Pt3Hg (Pm-3m, #221), +1.6% biaxial strain in the (111) plane by PET-OMAD-S (machine-learned potential) => lowest zone-centre optic mode frequency (negative when imaginary) 95.11 cm⁻¹
NaCl-type cerium monoxide, -0.5% biaxial strain in the (111) plane by SevenNet-0 (machine-learned potential) => lowest zone-centre optic mode frequency (negative when imaginary) 252.4 cm⁻¹
Ca2PbSnF8 (P4mm, #99) by SevenNet-l3i5+D3(BJ) (machine-learned potential) => lowest zone-centre optic mode frequency (negative when imaginary) -96.79 cm⁻¹
wurtzite gallium arsenide (P6_3mc, #186), +2% biaxial strain in the (10-10) plane by GFN1-xTB (tight binding) => lowest zone-centre optic mode frequency (negative when imaginary) 49.68 cm⁻¹
matlockite-type BaFI, -0.8% uniaxial strain along [100] by PBEsol => lowest zone-centre optic mode frequency (negative when imaginary) 65.90 cm⁻¹, mean clamped-ion dielectric constant 3.907, direction-averaged n(0) 1.977
AlCu (P4/mmm), -1% biaxial strain in the (110) plane by r2SCAN => lowest zone-centre optic mode frequency (negative when imaginary) 247.4 cm⁻¹
TiMoCSi (R3m) by PET-OMat-S (machine-learned potential) => lowest zone-centre optic mode frequency (negative when imaginary) 125.1 cm⁻¹
hexagonal close-packed nickel by MEAM (force field) => lowest zone-centre optic mode frequency (negative when imaginary) 156.5 cm⁻¹